vacant O site near the boundary between non-crystalline HfO₂ and non-crystalline In₂O₃, 0.7 Å into the amorphous HfO2 from interface 2, total charge +1, reaction: H in the O vacancy → the vacancy + H on a nearby anion | r²SCAN + harmonic transition-state theory (remark: one path at one site in one model; may include a change elsewhere in the stack; only H's modes are counted; no tunnelling; not checked against measurements) | kinetic isotope effect on the forward rate, hydrogen over deuterium (at 125 °C) 2.0 | kinetic isotope effect on the forward rate, hydrogen over deuterium (at 400 °C) 1.6